DFT results

RbCdZrF7 (Cmcm, orthorhombic); PBE0; magnetization M 0.00 μB/atom
Ni5Zr3Te6 (Cm); r²SCAN+rVV10; mass density 7.12 g/cm^3; energy relative to the most stable decomposition products -21 meV per atom; crystal binding energy relative to isolated atoms 4.81 eV/atom; density of states at the Fermi level 0.05 per eV per atom
Ca2BN2(N3) (R-3m, rhombohedral); r²SCAN; mass density 2.17 g/cm^3; energy relative to the most stable decomposition products 34 meV per atom; crystal binding energy relative to isolated atoms 5.14 eV/atom
magnesium titanium trioxide (MgTiO3) (R32, rhombohedral); r²SCAN+U; mass density 3.91 g/cm^3; vs observed: MgTiO3 (R-3): density = 3.89 g/cm³
La2CoPtO6 (P21/c, monoclinic); a test of r²SCAN+U's magnetic order (no splitting calculated); average altermagnetic spin splitting (HSE06) 0.000 eV
Ta2CoRu (Fm-3m); r²SCAN; incompressibility 238 GPa
potassium hexafluorotantalate(V) (KTaF6) (P2/c, monoclinic); r²SCAN+rVV10; E_f -3.53 eV/atom
BaIrIn4 (Cmcm, orthorhombic); r²SCAN; magnetization M 0.00 μB/atom
disilver selenide (Ag2Se) (Im-3m, cubic); GGA-PBE; E_f 0.04 eV/atom; vs observed: Ag2Se (α, P212121): formation enthalpy = -38.7 kJ/mol, or -0.134 eV/atom (298 K, from 1045-1166 K vapour pressures, torsion Knudsen)
CsTl2F6 (Fm-3m), no spin; r²SCAN; E_f -2.20 eV/atom
LaPd2Al3 (P6/mmm, hexagonal); the RPA on formation and cohesion (on PBEsol's orbitals); random-phase-approximation (RPA) formation energy -0.87 eV/atom
chromium(IV) oxide (CrO2) (I4/m, tetragonal); r²SCAN+U; maximum on-site magnetic moment 1.88 μ_B; magnetization 0.67 T; abs((N_↑ − N_↓)/(N_↑ + N_↓)) at E_F 100 %; energy of the lowest non-ferromagnetic order relative to the ferromagnetic state 62 meV per magnetic atom; vs observed: CrO2 (rutile, P42/mnm): saturation magnetisation = 0.647 T (293 K)
calcium silicon nitride (CaSiN2) (I-42d, tetragonal); r²SCANh; E_f -1.44 eV/atom
Cs2RbHgF5 (Ima2, orthorhombic); r²SCAN; mass density 5.12 g/cm^3; energy relative to the most stable decomposition products 27 meV per atom; crystal binding energy relative to isolated atoms 3.26 eV/atom
Cu4FeGe2S7 (C2); r²SCAN; mean atomic volume 18.3 Å3/atom
diamond cubic elemental silicon; r²SCAN; mass density 2.31 g/cm^3; energy relative to the most stable decomposition products 1 meV per atom; vs observed: density = 2.33 g/cm³ (bulk)
YFe4Pt2 (P42/mnm, tetragonal); r²SCAN; maximum on-site magnetic moment 3.07 μ_B; magnetization 1.27 T; abs((N_↑ − N_↓)/(N_↑ + N_↓)) at E_F 19 %; energy of the lowest non-ferromagnetic order relative to the ferromagnetic state 119 meV per magnetic atom
AlTiTaO6 (P42nm, tetragonal); r²SCAN; E_f -3.22 eV/atom
Cs3BiF6 (R-3); r²SCAN; magnetization M 0.00 μB/atom
Li11N4 (Pm); r²SCAN; mass density 1.65 g/cm^3; crystal binding energy relative to isolated atoms 2.81 eV/atom; density of states at the Fermi level 0.224 per eV per atom
BeCr2F7 (C2/c, monoclinic); r²SCAN+U; mean atomic volume 16.9 Å3/atom
LuCu2O4 (I41/a, tetragonal); r²SCAN; maximum on-site magnetic moment 0.57 μ_B; magnetization 0.00 T
LaFe2P4 (I4/mmm, tetragonal); r²SCAN; magnetization M 0.00 μB/atom
Ca7As3 (P63mc, hexagonal); r²SCAN; mean atomic volume 29.7 Å3/atom